DFT results

## Sc3CrN4 (P2/c, #13), at the lattice parameters of Sc3MoN4
HSE06 results
net magnetic moment: 0.4 μB/atom